Calculations on Cd(H2PO4)2·2H2O (space group No. 14) with r2SCAN+SOC yield a valence spin splitting of 0.00 meV, a valence spin splitting coefficient α of 0.00 eV Å, a conduction spin splitting of 0.00 meV and a conduction spin splitting coefficient α of 0.00 eV Å.
Calculations on Cd3Cl8Cu (space group No. 12) with r2SCAN+U+rVV10 yield an electrons per atom (filled shells, Cu 3d) of 9.3, a band centre from the valence band top (filled shells, Cu 3d) of -3.52 eV, an electrons per atom (filled shells, Cd 4d) of 10, a band centre from the valence band top (filled shells, Cd 4d) of -6.81 eV, an electrons per atom (filled shells, Cl 3p) of 5.6 and a band centre from the valence band top (filled shells, Cl 3p) of -1.87 eV.